Simulation summary

Compound & Functional & Shortest distance across [Å] & Interface dipole [eV] \\
\hline
PtCoO$_2$ (0001) (R-3m)/In$_2$Ge$_2$O$_7$ (010) (C2/m) stack & r2SCAN+rVV10 & 2.03 & 0.167 \\